Calculations on Sn2TaTe6 (space group No. 12) with r2SCAN+rVV10 yield an avg. NN distance at the Sn site (6 neighbors) of 2.979 angstrom. Calculations on CdCoF5 (space group Immm) with vdW-DF-cx yield a magnetic moment per atom of 0.5 μ_B/atom. With DFT (r2SCAN), we obtain for CsRb2ReO4 (space group I-42m) a volume of 22 Å³/atom. Calculations on Cs2NaLi2Br5 (space group No. 2) with DFT (LDA) (remark: doubtful: it includes the strain energy of another functional's geometry) yield a ΔE relative to the C2/m configuration of 37.97 meV per atom. With DFT (r2SCAN), we obtain for Ru3NiAl4 (space group No. 65) a theoretical density of 7.539 g/cm3, a mean nearest-neighbour (NN) spacing of 2.539 angstrom, an a-axis length of 5.873 angstrom, a lattice constant b of 11.74 angstrom, a length of lattice vector c of 3.001 angstrom and an avg. NN distance at the Ni site (8 neighbors) of 2.574 angstrom. Calculations on SnReF6 (space group No. 148) (keeping the PbReF6 lattice) with vdW-DF yield a magnetic moment per atom of 0.4 μ_B/atom. With Stillinger-Weber (force field), we obtain for Cd2Zn3S3Se2 (space group R3m) (+2.4% uniaxial strain along [0001]) a strain energy of 4.649 meV per atom and a uniaxial stress (tension positive) of 2.685 GPa. With HSE06+D3(BJ), we obtain for C14H10N4S4 (space group No. 12) a computed VBM–CBM gap of 0.0 eV. With DFT (r2SCAN), we obtain for Ba6FeCoC8 (space group No. 2) a formation enthalpy of -0.1 eV atom⁻¹. Calculations on PSnF7 (space group No. 2) with optPBE-vdW yield a volume of 13 Å³/atom. Calculations on rock-salt ZnO (space group Fm-3m) (-1.5% uniaxial strain along [001]) with DFT (r2SCAN) yield a strain energy of 1.012 meV per atom and a uniaxial stress (tension positive) of -2.267 GPa. With SevenNet-l3i5 (machine-learned potential), we obtain for Ni9AuSi2 (space group P4/mmm) a stiffness matrix element C44 of 82.65 GPa, a polycrystalline Poisson's ratio ν (Hill average) of 0.364, a speed of sound (longitudinal, polycrystalline) of 5.426 km s⁻¹, an isotropic aggregate V_S of 2.507 km s⁻¹ and a θ_D from elastic constants of 373.6 K.